| Compound | Symmetry | Method | Formation energy from the elements [eV/atom] |
|---|---|---|---|
| TaW2Ru | F-43m | rMS-RPBEl | -0.05 |